Simulation summary

Y2ZnO4 in I4/mmm was studied in DFT-r2SCAN, where its net magnetic moment equals 0.00 μB per atom.